Compound; Space group; Case; Functional; Remark; Typical nearest-neighbour Ca–Ca separation [Å]; Typical nearest-neighbor distance from Ca to Al [Å]; Typical nearest-neighbour Al–Al separation [Å]
tetragonal Al4Ca; I4/mmm, no. 139; random distribution of aluminum vacancies, concentration 8% on the aluminum sublattice, 6.0 per 100 sites overall; PBEsol; "the lattice partly rebuilt itself on relaxing; a cell changed shape, which a film might not allow"; 4.16; 3.15; 2.62